Simulation summary

* Ni3Fe [Pmmn]: BLYP near-Fermi-level density of states (DOS, window half-width ≈ 0.2 eV) 0.904 states/eV per atom, electron spin polarization in an energy window around EF -63.35 %, largest single-site spin moment (m_max) 2.756 μB [expt.: Ni3Fe (Pm-3m): ordered moment 3 μB (for Fe, ordered alloy, approximate value, neutron scattering)]
* NbSi4C5 [P3m1]: DFT (PBE) near-Fermi-level density of states (DOS, window half-width ≈ 0.2 eV) 0.243 states/eV per atom
* ZrTiSiGe [Pmm2]: LDA (VWN) near-Fermi-level density of states (DOS, window half-width ≈ 0.2 eV) 0.412 states/eV per atom
* RbN2 [I4/mmm], +0.75% biaxial strain in the (100) plane: DFT-LDA near-Fermi-level density of states (DOS, window half-width ≈ 0.2 eV) 0.556 states/eV per atom, average Fermi velocity 3.898 10⁵ m/s, E_strained − E_unstrained 0.468 meV atom⁻¹, mean in-plane normal stress in the tension-positive convention 0.413 GPa